DFT results

PbB2GeO6 [R-3], Si substituting for B, 1 in 8 by mBJ => calculated widest gap near the Fermi level 3.237 eV, calculated gap between filled and empty levels 0.000 eV